{"formula": "Tl2SiS3", "sg": "C2/m", "xc": "SG4", "remark": "without LO-TO splitting", "highest phonon wavenumber at q = 0 (without LO–TO splitting) [cm-1]": 557}
{"formula": "Zr2CdN", "sg": "Cmcm", "xc": "GGA-PBEsol", "remark": "without LO-TO splitting", "highest phonon wavenumber at q = 0 (without LO–TO splitting) [cm-1]": 540}
{"formula": "Cd4ZnSTe4", "sg": "Cm", "xc": "Stillinger-Weber (force field)", "remark": "without LO-TO splitting", "highest phonon wavenumber at q = 0 (without LO–TO splitting) [cm-1]": 394}
{"formula": "Co3GaGe2", "sg": "P6/mmm", "xc": "MACE-MPA-0 (machine-learned potential)", "remark": "without LO-TO splitting", "highest phonon wavenumber at q = 0 (without LO–TO splitting) [cm-1]": 307}
{"formula": "C10F4N4S4", "sg": "P21/c", "xc": "rVV10", "remark": "without LO-TO splitting", "highest phonon wavenumber at q = 0 (without LO–TO splitting) [cm-1]": 1544}
{"formula": "KTlBr2", "sg": "R-3m", "xc": "SevenNet-0 (machine-learned potential)", "remark": "without LO-TO splitting", "highest phonon wavenumber at q = 0 (without LO–TO splitting) [cm-1]": 99}
{"formula": "V3Mo5", "sg": "Im-3m", "xc": "SevenNet-l3i5 (machine-learned potential)", "remark": "without LO-TO splitting", "highest phonon wavenumber at q = 0 (without LO–TO splitting) [cm-1]": 233}
{"formula": "SbB4N5", "sg": "I-4", "xc": "GFN1-xTB (tight binding)", "remark": "without LO-TO splitting", "highest phonon wavenumber at q = 0 (without LO–TO splitting) [cm-1]": 927}
{"formula": "ScAlO3", "sg": "P63/mmc", "xc": "LDA", "remark": "without LO-TO splitting", "highest phonon wavenumber at q = 0 (without LO–TO splitting) [cm-1]": 793}
{"formula": "LaPtAsO", "sg": "P4/nmm", "xc": "MACE-MPA-0 (machine-learned potential)", "remark": "without LO-TO splitting", "highest phonon wavenumber at q = 0 (without LO–TO splitting) [cm-1]": 384}
{"formula": "Si5C2Sn3", "sg": "Cm", "xc": "SevenNet-0 (machine-learned potential)", "remark": "without LO-TO splitting", "highest phonon wavenumber at q = 0 (without LO–TO splitting) [cm-1]": 905}
{"formula": "FePt3Mg2", "sg": "P4/mmm", "xc": "GGA-PBEsol", "remark": "without LO-TO splitting", "highest phonon wavenumber at q = 0 (without LO–TO splitting) [cm-1]": 333}